Computed values

Task: estimate the HSE result for the F_C-V_C complex in 4H-carborundum (4H polytype, charge 0, spin 1/2, on the quasi-cubic site of C and the quasi-cubic site of C, about C1 symmetry, nucleus: C with 4 Si at 1.86 to 1.89 Å, 1.86 Å from the atom with the most spin).
Answer: ¹³C hyperfine tensor eigenvalue with the smallest absolute value 0.82 MHz, intermediate-magnitude principal value of the ¹³C hyperfine tensor 0.89 MHz, ¹³C hyperfine tensor eigenvalue with the largest absolute value 10.4 MHz and core-polarization contribution to the ¹³C isotropic hyperfine coupling constant -1.98 MHz